6L WSe2 with AbA/CaC/BcB/CaC/AbA/BcB stacking, anion positions in capital letters, lowest atomic plane first / r2SCAN+rVV10 (remark: not checked against measurements) / ΔV (electrostatic potential averaged over atomic sites, layer 5 − layer 4, counted from the bottom): -49.8 mV / interlayer electron transfer from layer 4 up to layer 5: 1.47 ×10¹² cm⁻² / ΔV (electrostatic potential averaged over atomic sites, layer 6 − layer 5, counted from the bottom): -55.3 mV / interlayer electron transfer from layer 5 up to layer 6: 1.51 ×10¹² cm⁻²